Relaxed structures from a DFT study of Ru on Cd's site in CdTe (F-43m)

They can include metastable forms and reference structures, such as a clean host or a free molecule. Learned potentials proposed many of the starting structures, and made any amorphous part.

A periodic cell (Cd107RuTe108, charge +2), relaxed in HSE06:
216
Lattice="0 0 19.6721 0 19.6724 0 -19.6724 0 0" pbc="T T T"
Cd -13.07 0 0
Cd -6.603 0 -0.001
Cd -9.836 3.286 -0.001
Cd -13.134 6.538 0.003
Cd 0 6.603 -0.001
Cd -16.386 9.836 0
Cd -9.836 9.836 -0.001
Cd -3.286 9.836 -0.001
Cd -6.538 13.134 0.003
Cd 0 13.07 0
Cd -9.836 16.386 0
Ru -19.667 19.666 0.005
Cd -3.279 3.279 0.071
Cd -16.393 16.393 0.068
Te -18.204 1.474 1.468
Te -1.474 18.203 1.469
Te -11.466 1.643 1.643
Te -4.936 1.63 1.631
Te -14.798 4.874 1.636
Te -8.193 4.918 1.635
Te -1.63 4.936 1.631
Te -18.029 8.206 1.643
Te -11.487 8.185 1.631
Te -4.918 8.193 1.635
Te -14.754 11.479 1.635
Te -8.185 11.487 1.632
Te -1.643 11.466 1.643
Te -18.042 14.738 1.63
Te -11.479 14.754 1.635
Te -4.874 14.797 1.636
Te -14.738 18.042 1.63
Te -8.206 18.028 1.643
Cd -9.836 0 3.286
Cd -3.282 0.07 3.281
Cd -13.111 3.275 3.275
Cd -6.575 3.295 3.294
Cd -0.07 3.282 3.281
Cd -16.397 6.562 3.275
Cd -9.839 6.56 3.277
Cd -3.295 6.575 3.294
Cd -13.112 9.834 3.277
Cd -6.56 9.839 3.277
Cd 0 9.836 3.286
Cd -16.378 13.099 3.293
Cd -9.834 13.112 3.277
Cd -3.275 13.111 3.275
Cd -19.605 16.394 3.278
Cd -13.099 16.378 3.293
Cd -6.562 16.397 3.275
Cd -16.394 19.605 3.278
Te -14.798 1.635 4.873
Te -8.193 1.635 4.918
Te -1.63 1.63 4.935
Te -18.036 4.874 4.874
Te -11.481 4.912 4.912
Te -4.918 4.918 4.918
Te -14.759 8.191 4.912
Te -8.197 8.197 4.914
Te -1.635 8.193 4.918
Te -18.036 11.479 4.917
Te -11.475 11.475 4.914
Te -4.912 11.481 4.912
Te -14.754 14.754 4.918
Te -8.191 14.759 4.912
Te -1.635 14.798 4.873
Te -18.042 18.042 4.934
Te -11.479 18.036 4.918
Te -4.874 18.036 4.874
Cd -13.135 0.003 6.537
Cd -19.669 6.538 6.538
Cd -0.003 13.135 6.537
Cd -6.538 19.669 6.538
Cd 0.001 -0.001 6.602
Cd -16.397 3.275 6.561
Cd -9.839 3.277 6.56
Cd -3.294 3.294 6.574
Cd -13.115 6.557 6.557
Cd -6.563 6.563 6.563
Cd -16.395 9.834 6.559
Cd -9.836 9.836 6.558
Cd -3.277 9.839 6.56
Cd -13.109 13.109 6.562
Cd -6.557 13.115 6.557
Cd -16.378 16.378 6.573
Cd -9.834 16.395 6.559
Cd -3.275 16.396 6.561
Te -18.028 1.643 8.206
Te -11.487 1.63 8.185
Te -4.918 1.635 8.193
Te -14.759 4.912 8.191
Te -8.197 4.914 8.197
Te -1.635 4.918 8.193
Te -18.04 8.185 8.185
Te -11.477 8.194 8.195
Te -4.914 8.197 8.197
Te -14.757 11.475 8.197
Te -8.194 11.477 8.195
Te -1.63 11.487 8.185
Te -18.036 14.754 8.192
Te -11.475 14.757 8.197
Te -4.912 14.759 8.191
Te -14.754 18.036 8.193
Te -8.185 18.04 8.185
Te -1.643 18.028 8.205
Cd -16.385 0 9.835
Cd -9.836 0 9.836
Cd -3.286 0 9.836
Cd -13.111 3.277 9.833
Cd -6.56 3.277 9.839
Cd 0 3.286 9.836
Cd -16.395 6.56 9.833
Cd -9.836 6.558 9.836
Cd -3.277 6.561 9.839
Cd -13.113 9.836 9.835
Cd -6.558 9.836 9.836
Cd 0 9.836 9.836
Cd -16.395 13.112 9.837
Cd -9.836 13.113 9.835
Cd -3.277 13.111 9.833
Cd -13.112 16.395 9.837
Cd -6.56 16.395 9.833
Cd 0 16.385 9.835
Te -14.754 1.635 11.479
Te -8.185 1.63 11.487
Te -1.643 1.643 11.466
Te -18.037 4.918 11.479
Te -11.475 4.914 11.475
Te -4.912 4.912 11.481
Te -14.757 8.197 11.475
Te -8.194 8.194 11.477
Te -1.63 8.185 11.487
Te -18.04 11.487 11.487
Te -11.477 11.477 11.477
Te -4.914 11.475 11.475
Te -14.76 14.76 11.48
Te -8.197 14.757 11.475
Te -1.635 14.754 11.479
Te -18.029 18.029 11.466
Te -11.487 18.04 11.486
Te -4.918 18.037 11.478
Cd -6.537 0.003 13.134
Cd 0 0 13.069
Cd -16.378 3.295 13.097
Cd -9.833 3.277 13.111
Cd -3.275 3.275 13.111
Cd -0.003 6.537 13.134
Cd -13.109 6.563 13.108
Cd -6.557 6.557 13.114
Cd -16.395 9.839 13.111
Cd -9.836 9.836 13.113
Cd -3.277 9.833 13.111
Cd -19.669 13.134 13.133
Cd -13.115 13.115 13.114
Cd -6.563 13.109 13.108
Cd -16.397 16.397 13.109
Cd -9.839 16.395 13.111
Cd -3.295 16.378 13.097
Cd -13.134 19.669 13.133
Te -18.041 1.63 14.736
Te -1.63 18.041 14.736
Te -11.479 1.635 14.753
Te -4.872 1.634 14.799
Te -14.754 4.918 14.754
Te -8.19 4.912 14.76
Te -1.634 4.872 14.8
Te -18.037 8.193 14.753
Te -11.475 8.197 14.758
Te -4.912 8.19 14.76
Te -14.76 11.481 14.76
Te -8.197 11.475 14.758
Te -1.635 11.479 14.753
Te -18.036 14.798 14.797
Te -11.481 14.759 14.76
Te -4.918 14.754 14.754
Te -14.798 18.036 14.797
Te -8.193 18.037 14.753
Cd -9.836 0 16.385
Cd -16.391 0.07 16.39
Cd -19.602 3.278 16.394
Cd -13.098 3.294 16.377
Cd -6.56 3.275 16.396
Cd -16.378 6.575 16.377
Cd -9.833 6.56 16.394
Cd -3.275 6.56 16.396
Cd -13.111 9.839 16.394
Cd -6.56 9.833 16.394
Cd 0 9.836 16.385
Cd -16.397 13.111 16.397
Cd -9.839 13.111 16.394
Cd -3.294 13.098 16.377
Cd -13.111 16.397 16.397
Cd -6.575 16.378 16.377
Cd -0.07 16.391 16.39
Cd -3.278 19.602 16.394
Te -14.737 1.63 18.041
Te -8.206 1.643 18.028
Te -18.041 4.936 18.041
Te -11.479 4.918 18.037
Te -4.872 4.872 18.037
Te -14.754 8.193 18.037
Te -8.185 8.185 18.041
Te -1.643 8.206 18.028
Te -18.029 11.466 18.029
Te -11.487 11.487 18.041
Te -4.918 11.479 18.037
Te -1.63 14.737 18.041
Te -14.798 14.798 18.036
Te -8.193 14.754 18.037
Te -11.466 18.029 18.029
Te -4.936 18.041 18.041
Te -1.462 1.462 18.21
Te -18.203 18.203 18.198
Cd -16.391 3.281 19.602
Cd -3.282 16.391 19.602
Cd -6.537 6.537 19.668
Cd -13.135 13.135 19.668

A periodic cell (Cd107RuTe108, net moment 2 μB), relaxed in HSE06:
216
Lattice="0 0 19.6721 0 19.6724 0 -19.6724 0 0" pbc="T T T"
Cd -16.478 3.207 0.036
Cd -9.84 3.274 0.001
Cd -13.14 6.531 0.01
Cd -6.555 6.551 -0.001
Cd -0.006 6.554 0.005
Cd -16.394 9.832 0.002
Cd -9.832 9.841 0.005
Cd -3.279 9.834 -0.001
Cd -19.669 13.105 -0.002
Cd -13.12 13.12 0
Cd -6.52 13.154 0.005
Cd -9.837 16.397 0
Cd -13.127 19.666 0.006
Te -1.423 18.202 1.469
Te -18.169 1.526 1.635
Te -11.482 1.635 1.639
Te -4.913 1.647 1.627
Te -14.797 4.876 1.632
Te -8.197 4.913 1.639
Te -1.645 4.917 1.642
Te -18.034 8.194 1.641
Te -11.482 8.185 1.632
Te -4.921 8.197 1.639
Te -14.75 11.47 1.639
Te -8.178 11.497 1.628
Te -1.639 11.472 1.639
Te -18.021 14.733 1.637
Te -11.476 14.757 1.639
Te -4.847 14.823 1.606
Te -14.769 18.029 1.642
Te -8.194 18.036 1.636
Cd -3.184 0.038 3.194
Cd -19.622 16.453 3.219
Cd -16.413 0.003 3.274
Cd -9.837 -0.001 3.275
Cd -13.122 3.278 3.277
Cd -6.554 3.276 3.278
Cd -0.005 3.284 3.284
Cd -16.392 6.554 3.278
Cd -9.835 6.557 3.276
Cd -3.282 6.558 3.278
Cd -13.107 9.833 3.278
Cd -6.553 9.849 3.274
Cd 0 9.834 3.279
Cd -16.385 13.103 3.287
Cd -9.825 13.124 3.274
Cd -3.265 13.141 3.263
Cd -13.121 16.396 3.276
Cd -6.526 16.41 3.262
Te -4.847 18.066 4.849
Te -14.763 1.637 4.912
Te -8.193 1.635 4.914
Te -1.633 1.649 4.934
Te -18.031 4.917 4.919
Te -11.477 4.915 4.915
Te -4.921 4.919 4.92
Te -14.752 8.195 4.917
Te -8.193 8.203 4.912
Te -1.641 8.197 4.919
Te -18.034 11.472 4.921
Te -11.466 11.48 4.912
Te -4.905 11.496 4.902
Te -14.75 14.75 4.921
Te -8.174 14.772 4.9
Te -1.611 14.809 4.863
Te -18.021 18.034 4.938
Te -11.476 18.032 4.915
Cd -3.277 9.848 6.55
Cd -6.551 13.124 6.548
Cd -0.003 13.145 6.527
Cd -9.825 16.398 6.547
Cd -3.265 16.409 6.531
Cd -6.52 19.666 6.517
Cd -19.669 0.001 6.566
Cd -13.12 -0.001 6.551
Cd -16.393 3.278 6.559
Cd -9.837 3.274 6.556
Cd -3.288 3.282 6.565
Cd -13.115 6.554 6.559
Cd -6.56 6.562 6.556
Cd -0.002 6.556 6.557
Cd -16.394 9.832 6.561
Cd -9.833 9.838 6.556
Cd -13.107 13.113 6.558
Cd -16.385 16.384 6.569
Te -18.03 1.641 8.203
Te -11.478 1.635 8.197
Te -4.922 1.635 8.198
Te -14.754 4.915 8.202
Te -8.199 4.918 8.195
Te -1.64 4.919 8.2
Te -18.034 8.192 8.201
Te -11.474 8.197 8.196
Te -4.915 8.204 8.191
Te -14.751 11.474 8.197
Te -8.19 11.483 8.189
Te -1.631 11.493 8.179
Te -18.034 14.751 8.2
Te -11.466 14.76 8.192
Te -4.905 14.77 8.176
Te -14.75 18.033 8.202
Te -8.177 18.044 8.175
Te -1.639 18.033 8.199
Cd -3.279 0 9.838
Cd -13.119 3.271 9.843
Cd -6.565 3.275 9.838
Cd -0.002 3.278 9.84
Cd -16.398 6.55 9.844
Cd -9.84 6.555 9.838
Cd -3.281 6.562 9.836
Cd -13.115 9.833 9.839
Cd -6.558 9.839 9.833
Cd -0.005 9.842 9.83
Cd -16.394 13.11 9.839
Cd -9.833 13.116 9.833
Cd -3.277 13.122 9.823
Cd -13.107 16.394 9.838
Cd -6.553 16.398 9.823
Cd 0 16.393 9.838
Cd -16.394 19.67 9.84
Cd -9.832 19.666 9.83
Te -14.761 1.634 11.488
Te -8.202 1.636 11.481
Te -1.642 1.638 11.478
Te -18.035 4.909 11.488
Te -11.479 4.914 11.48
Te -4.921 4.919 11.473
Te -14.755 8.192 11.48
Te -8.198 8.198 11.473
Te -1.635 8.193 11.479
Te -18.034 11.471 11.479
Te -11.474 11.476 11.474
Te -4.915 11.481 11.467
Te -14.752 14.755 11.477
Te -8.193 14.76 11.468
Te -1.641 14.753 11.475
Te -18.034 18.031 11.478
Te -11.482 18.04 11.486
Te -4.921 18.033 11.475
Cd -6.555 0 13.12
Cd -16.408 3.262 13.135
Cd -9.848 3.27 13.123
Cd -3.282 3.281 13.115
Cd -13.122 6.548 13.123
Cd -0.008 6.542 13.129
Cd -6.563 6.555 13.116
Cd -16.398 9.827 13.121
Cd -9.839 9.833 13.116
Cd -3.281 9.836 13.109
Cd -13.115 13.113 13.117
Cd -6.56 13.115 13.109
Cd -0.002 13.115 13.116
Cd -16.392 16.394 13.117
Cd -9.835 16.395 13.114
Cd -3.281 16.394 13.113
Cd -13.14 19.662 13.141
Cd -0.006 19.667 13.117
Te -18.052 1.624 14.778
Te -11.491 1.634 14.768
Te -4.913 1.64 14.759
Te -14.764 4.907 14.764
Te -8.204 4.915 14.756
Te -1.64 4.894 14.777
Te -18.035 8.184 14.762
Te -11.479 8.192 14.757
Te -4.921 8.198 14.753
Te -14.754 11.469 14.756
Te -8.199 11.476 14.753
Te -1.64 11.472 14.753
Te -18.031 14.753 14.755
Te -11.476 14.757 14.756
Te -4.921 14.752 14.752
Te -14.797 18.039 14.795
Te -8.196 18.033 14.758
Te -1.645 18.03 14.754
Cd -3.259 0.018 16.403
Cd -0.035 3.231 16.441
Cd -13.146 3.258 16.414
Cd -6.558 3.279 16.392
Cd -16.408 6.536 16.409
Cd -9.848 6.548 16.401
Cd -3.282 6.557 16.391
Cd -13.119 9.828 16.4
Cd -6.565 9.834 16.396
Cd -0.002 9.832 16.393
Cd -16.393 13.112 16.394
Cd -9.837 13.115 16.397
Cd -3.288 13.106 16.389
Cd -13.121 16.395 16.394
Cd -6.554 16.393 16.395
Cd -0.004 16.388 16.388
Cd -9.84 19.67 16.397
Cd -16.478 19.635 16.464
Te -8.198 1.639 18.032
Te -18.052 4.894 18.048
Te -11.491 4.904 18.037
Te -4.913 4.913 18.032
Te -14.761 8.183 18.037
Te -8.202 8.191 18.036
Te -1.642 8.194 18.033
Te -18.03 11.468 18.03
Te -11.478 11.475 18.036
Te -4.922 11.474 18.036
Te -1.632 14.737 18.022
Te -14.763 14.759 18.034
Te -8.193 14.757 18.036
Te -11.482 18.033 18.036
Te -4.913 18.044 18.025
Te -1.599 1.54 18.132
Te -14.796 1.617 18.054
Te -18.169 18.036 18.146
Ru -19.614 0.042 19.629
Cd -3.184 16.477 19.633
Cd -6.555 0.002 19.669
Cd -3.259 3.269 19.653
Cd -16.413 16.397 19.667

A periodic cell (Cd107RuTe108, charge +1, net moment 1 μB), relaxed in HSE06:
216
Lattice="0 0 19.6721 0 19.6724 0 -19.6724 0 0" pbc="T T T"
Cd -13.075 -0.001 0.002
Cd -6.596 -0.001 -0.002
Ru -0.004 0.005 0.006
Cd -9.836 3.288 -0.001
Cd -3.341 3.342 0.047
Cd -6.565 6.565 0.002
Cd 0.001 6.597 -0.001
Cd -16.384 9.836 0
Cd -9.837 9.838 0
Cd -3.288 9.836 -0.001
Cd -13.111 13.111 0.004
Cd 0.001 13.074 0.001
Cd -9.836 16.384 0
Cd -16.329 16.329 0.072
Te -18.082 1.57 1.43
Te -1.568 18.081 1.428
Te -11.463 1.644 1.646
Te -4.946 1.643 1.627
Te -8.198 4.921 1.641
Te -1.643 4.947 1.628
Te -18.028 8.208 1.646
Te -11.474 8.196 1.644
Te -4.921 8.198 1.641
Te -14.748 11.471 1.642
Te -8.196 11.474 1.644
Te -1.644 11.463 1.647
Te -18.027 14.714 1.637
Te -11.471 14.748 1.642
Te -14.715 18.027 1.637
Te -8.207 18.028 1.646
Te -14.747 4.925 1.653
Te -4.924 14.748 1.653
Cd -3.251 0.013 3.191
Cd -0.012 3.253 3.193
Cd -19.657 16.41 3.203
Cd -16.411 19.659 3.203
Cd -9.836 0 3.29
Cd -13.107 3.273 3.286
Cd -6.574 3.287 3.294
Cd -16.399 6.565 3.285
Cd -9.838 6.558 3.287
Cd -3.287 6.575 3.294
Cd -13.112 9.832 3.288
Cd -6.558 9.838 3.287
Cd 0 9.836 3.29
Cd -16.38 13.09 3.301
Cd -9.832 13.113 3.288
Cd -3.273 13.107 3.285
Cd -13.091 16.38 3.301
Cd -6.565 16.399 3.285
Te -14.794 1.627 4.871
Te -8.195 1.635 4.928
Te -1.62 1.62 4.86
Te -18.045 4.872 4.864
Te -11.477 4.912 4.926
Te -4.914 4.915 4.917
Te -14.759 8.194 4.927
Te -8.194 8.194 4.925
Te -1.635 8.195 4.928
Te -18.036 11.473 4.931
Te -11.476 11.477 4.926
Te -4.912 11.477 4.926
Te -14.754 14.754 4.921
Te -8.194 14.759 4.927
Te -1.627 14.794 4.87
Te -18.046 18.046 4.864
Te -11.472 18.037 4.931
Te -4.87 18.045 4.863
Cd -13.142 0.004 6.539
Cd -16.402 3.27 6.543
Cd -3.264 3.264 6.528
Cd -19.667 6.527 6.536
Cd -0.004 13.142 6.539
Cd -16.405 16.406 6.532
Cd -3.269 16.403 6.543
Cd -19.67 19.67 6.541
Cd -6.526 19.667 6.535
Cd -9.84 3.273 6.571
Cd -13.119 6.552 6.566
Cd -6.555 6.555 6.565
Cd -16.398 9.83 6.574
Cd -9.835 9.836 6.563
Cd -3.273 9.84 6.571
Cd -13.115 13.115 6.568
Cd -6.552 13.12 6.565
Cd -9.83 16.398 6.574
Te -18.039 1.633 8.185
Te -11.494 1.629 8.193
Te -4.897 1.633 8.182
Te -14.769 4.903 8.19
Te -8.192 4.91 8.202
Te -1.633 4.897 8.182
Te -18.043 8.176 8.193
Te -11.478 8.194 8.199
Te -4.91 8.192 8.202
Te -14.762 11.48 8.205
Te -8.194 11.479 8.199
Te -1.629 11.494 8.193
Te -18.037 14.773 8.185
Te -11.48 14.762 8.205
Te -4.903 14.769 8.19
Te -14.773 18.038 8.185
Te -8.176 18.044 8.192
Te -1.632 18.039 8.185
Cd -16.404 0 9.836
Cd -9.838 -0.001 9.836
Cd -3.268 0 9.836
Cd -13.129 3.269 9.84
Cd -6.544 3.269 9.83
Cd 0 3.268 9.836
Cd -16.403 6.543 9.841
Cd -3.269 6.544 9.83
Cd -9.836 6.554 9.835
Cd -13.118 9.836 9.837
Cd -6.554 9.836 9.835
Cd 0.001 9.838 9.836
Cd -16.403 13.13 9.834
Cd -9.836 13.118 9.837
Cd -3.269 13.129 9.84
Cd -13.13 16.403 9.834
Cd -6.543 16.403 9.84
Cd 0 16.404 9.836
Te -14.774 1.634 11.489
Te -8.179 1.63 11.477
Te -1.633 1.634 11.487
Te -18.038 4.898 11.488
Te -11.481 4.911 11.469
Te -4.905 4.905 11.479
Te -14.762 8.193 11.47
Te -8.195 8.195 11.473
Te -1.629 8.179 11.477
Te -18.044 11.498 11.482
Te -11.479 11.479 11.475
Te -4.911 11.481 11.468
Te -14.771 14.771 11.486
Te -8.193 14.763 11.47
Te -1.634 14.774 11.489
Te -18.04 18.04 11.487
Te -11.498 18.044 11.482
Te -4.898 18.038 11.488
Cd -6.531 0.005 13.132
Cd -0.001 0.001 13.131
Cd -16.407 3.266 13.141
Cd -9.832 3.274 13.098
Cd -3.272 3.272 13.127
Cd -0.005 6.532 13.131
Cd -13.117 6.557 13.106
Cd -6.553 6.553 13.105
Cd -16.399 9.843 13.1
Cd -9.837 9.837 13.109
Cd -3.274 9.832 13.098
Cd -19.667 13.148 13.138
Cd -13.121 13.121 13.108
Cd -6.557 13.117 13.105
Cd -16.405 16.405 13.132
Cd -9.843 16.399 13.1
Cd -3.266 16.407 13.141
Cd -13.148 19.667 13.139
Te -11.475 1.635 14.743
Te -8.197 4.914 14.745
Te -18.037 8.198 14.742
Te -11.479 8.196 14.747
Te -4.915 8.197 14.745
Te -14.761 11.48 14.748
Te -8.196 11.479 14.747
Te -1.635 11.475 14.743
Te -11.48 14.761 14.748
Te -8.198 18.037 14.742
Te -18.051 1.626 14.809
Te -4.881 1.63 14.799
Te -14.756 4.916 14.753
Te -1.63 4.881 14.799
Te -18.048 14.804 14.813
Te -4.916 14.756 14.753
Te -14.805 18.048 14.814
Te -1.626 18.051 14.809
Cd -9.836 0 16.382
Cd -13.094 3.29 16.374
Cd -6.567 3.275 16.384
Cd -16.383 6.579 16.374
Cd -9.834 6.56 16.384
Cd -3.275 6.567 16.384
Cd -13.115 9.841 16.385
Cd -6.561 9.834 16.384
Cd 0 9.836 16.382
Cd -16.401 13.11 16.389
Cd -9.841 13.115 16.385
Cd -3.291 13.094 16.374
Cd -13.11 16.401 16.389
Cd -6.579 16.384 16.374
Cd -16.424 0.022 16.482
Cd -19.666 3.263 16.468
Cd -0.022 16.422 16.481
Cd -3.262 19.666 16.469
Te -14.719 1.645 18.043
Te -8.208 1.645 18.026
Te -11.473 4.923 18.031
Te -4.926 4.927 18.017
Te -18.029 4.952 18.037
Te -14.749 8.199 18.031
Te -8.198 8.198 18.028
Te -1.644 8.208 18.026
Te -18.028 11.463 18.027
Te -11.477 11.477 18.029
Te -4.923 11.472 18.031
Te -8.199 14.75 18.03
Te -1.645 14.718 18.042
Te -14.752 14.752 18.023
Te -11.463 18.028 18.027
Te -4.952 18.03 18.037
Te -1.579 1.58 18.226
Te -18.102 18.1 18.262
Cd -16.329 3.347 19.612
Cd -3.347 16.329 19.611
Cd -13.108 6.564 19.669
Cd -6.564 13.109 19.668

A periodic cell (Cd107RuTe108, charge -1, net moment 3 μB), relaxed in HSE06:
216
Lattice="0 0 19.6721 0 19.6724 0 -19.6724 0 0" pbc="T T T"
Cd -13.138 0 0
Cd -6.535 0 0
Ru 0.001 -0.001 0.001
Cd -16.439 3.234 0.04
Cd -9.836 3.273 0
Cd -13.124 6.549 0.003
Cd 0 6.535 0
Cd -16.399 9.836 0
Cd -9.836 9.836 0
Cd -3.274 9.836 0
Cd -6.549 13.124 0.003
Cd 0 13.137 0
Cd -9.836 16.399 0
Cd -3.233 16.439 0.04
Te -18.107 1.566 1.566
Te -11.48 1.638 1.638
Te -4.903 1.639 1.639
Te -14.763 4.91 1.634
Te -8.195 4.915 1.639
Te -1.638 4.903 1.639
Te -18.035 8.193 1.638
Te -11.477 8.195 1.638
Te -4.915 8.195 1.64
Te -14.757 11.478 1.64
Te -8.195 11.477 1.638
Te -1.638 11.48 1.638
Te -18.034 14.77 1.638
Te -11.478 14.757 1.639
Te -4.91 14.763 1.634
Te -14.77 18.034 1.638
Te -8.192 18.035 1.638
Te -1.566 18.106 1.566
Cd -16.439 0.041 3.234
Cd -19.632 3.235 3.234
Cd -0.041 16.438 3.234
Cd -3.234 19.632 3.233
Cd -9.836 0.001 3.273
Cd -13.125 3.278 3.277
Cd -6.544 3.268 3.268
Cd -16.395 6.549 3.277
Cd -3.267 6.544 3.267
Cd -9.836 6.554 3.275
Cd -13.118 9.837 3.275
Cd -6.554 9.836 3.275
Cd 0 9.837 3.274
Cd -16.405 13.129 3.267
Cd -9.837 13.119 3.275
Cd -3.278 13.124 3.277
Cd -13.129 16.405 3.267
Cd -6.548 16.396 3.277
Te -14.763 1.635 4.91
Te -8.195 1.639 4.915
Te -1.638 1.638 4.903
Te -18.038 4.911 4.911
Te -11.476 4.917 4.917
Te -4.916 4.916 4.917
Te -14.755 8.197 4.917
Te -8.196 8.196 4.917
Te -1.64 8.195 4.916
Te -18.033 11.478 4.916
Te -11.476 11.476 4.917
Te -4.917 11.476 4.917
Te -14.756 14.756 4.916
Te -8.196 14.756 4.917
Te -1.635 14.762 4.91
Te -18.034 18.034 4.903
Te -11.477 18.033 4.915
Te -4.91 18.038 4.91
Cd -13.124 0.003 6.549
Cd 0 0 6.535
Cd -16.396 3.277 6.549
Cd -3.267 3.267 6.543
Cd -19.67 6.55 6.549
Cd -0.003 13.124 6.549
Cd -16.406 16.405 6.543
Cd -3.278 16.396 6.549
Cd -6.549 19.67 6.549
Cd -9.836 3.276 6.554
Cd -13.117 6.556 6.555
Cd -6.554 6.554 6.553
Cd -16.397 9.837 6.554
Cd -9.836 9.836 6.555
Cd -3.276 9.836 6.554
Cd -13.119 13.119 6.553
Cd -6.556 13.117 6.555
Cd -9.837 16.398 6.554
Te -18.035 1.638 8.193
Te -11.477 1.638 8.195
Te -4.915 1.639 8.195
Te -14.755 4.917 8.196
Te -8.196 4.917 8.196
Te -1.64 4.916 8.195
Te -18.034 8.195 8.195
Te -11.475 8.196 8.197
Te -4.918 8.196 8.197
Te -14.754 11.476 8.196
Te -8.197 11.476 8.197
Te -1.638 11.477 8.195
Te -18.033 14.757 8.195
Te -11.476 14.755 8.196
Te -4.917 14.755 8.197
Te -14.757 18.033 8.195
Te -8.195 18.035 8.195
Te -1.637 18.035 8.193
Cd -16.399 0 9.836
Cd -9.836 0.001 9.836
Cd -3.274 0 9.836
Cd -13.118 3.276 9.837
Cd -6.554 3.276 9.836
Cd 0 3.275 9.836
Cd -16.397 6.555 9.837
Cd -9.836 6.555 9.836
Cd -3.276 6.555 9.836
Cd -13.116 9.836 9.836
Cd -6.556 9.836 9.836
Cd 0 9.837 9.836
Cd -16.396 13.118 9.835
Cd -9.836 13.118 9.836
Cd -3.276 13.118 9.837
Cd -13.118 16.397 9.835
Cd -6.555 16.397 9.837
Cd 0 16.399 9.836
Te -14.757 1.64 11.477
Te -8.195 1.638 11.478
Te -1.637 1.637 11.48
Te -18.033 4.916 11.478
Te -11.476 4.917 11.476
Te -4.916 4.917 11.477
Te -14.755 8.196 11.476
Te -8.197 8.196 11.476
Te -1.638 8.195 11.477
Te -18.034 11.477 11.477
Te -11.475 11.476 11.476
Te -4.918 11.476 11.476
Te -14.755 14.755 11.476
Te -8.197 14.756 11.476
Te -1.64 14.757 11.477
Te -18.034 18.034 11.48
Te -11.477 18.035 11.477
Te -4.915 18.033 11.478
Cd -6.549 0.003 13.124
Cd 0 0 13.137
Cd -16.405 3.268 13.129
Cd -9.837 3.276 13.118
Cd -3.277 3.277 13.124
Cd -0.003 6.549 13.123
Cd -13.119 6.554 13.119
Cd -6.556 6.555 13.117
Cd -16.397 9.836 13.118
Cd -9.836 9.836 13.117
Cd -3.276 9.837 13.118
Cd -19.67 13.123 13.123
Cd -13.117 13.117 13.116
Cd -6.554 13.119 13.119
Cd -16.395 16.395 13.123
Cd -9.836 16.397 13.118
Cd -3.268 16.405 13.129
Cd -13.124 19.67 13.123
Te -18.034 1.638 14.769
Te -11.478 1.639 14.757
Te -4.909 1.634 14.763
Te -14.756 4.917 14.756
Te -8.196 4.916 14.756
Te -1.634 4.909 14.763
Te -18.033 8.195 14.757
Te -11.476 8.196 14.756
Te -4.917 8.196 14.756
Te -14.755 11.476 14.755
Te -8.196 11.476 14.756
Te -1.639 11.478 14.756
Te -18.038 14.762 14.762
Te -11.476 14.756 14.756
Te -4.916 14.756 14.756
Te -14.763 18.038 14.762
Te -8.195 18.033 14.757
Te -1.638 18.034 14.769
Cd -9.836 0 16.399
Cd -3.233 0.04 16.439
Cd -0.04 3.234 16.439
Cd -13.129 3.268 16.404
Cd -6.547 3.277 16.395
Cd -16.405 6.544 16.405
Cd -3.277 6.548 16.395
Cd -9.837 6.554 16.397
Cd -13.118 9.836 16.396
Cd -6.554 9.837 16.396
Cd 0 9.837 16.398
Cd -16.395 13.124 16.395
Cd -9.836 13.118 16.397
Cd -3.268 13.129 16.404
Cd -19.632 16.438 16.438
Cd -13.125 16.396 16.395
Cd -6.544 16.405 16.404
Cd -16.439 19.632 16.439
Te -14.769 1.639 18.034
Te -8.192 1.637 18.035
Te -18.034 4.903 18.034
Te -11.477 4.915 18.033
Te -4.909 4.909 18.039
Te -14.757 8.195 18.033
Te -8.194 8.195 18.035
Te -1.637 8.193 18.035
Te -18.035 11.48 18.035
Te -11.477 11.477 18.035
Te -4.915 11.477 18.033
Te -14.762 14.762 18.038
Te -8.195 14.757 18.033
Te -1.638 14.769 18.034
Te -11.48 18.035 18.035
Te -4.903 18.034 18.034
Te -1.563 1.564 18.108
Te -18.107 18.107 18.106
Cd -3.232 3.232 19.631
Cd -16.439 16.439 19.632
Cd -6.549 6.549 19.669
Cd -13.124 13.124 19.669
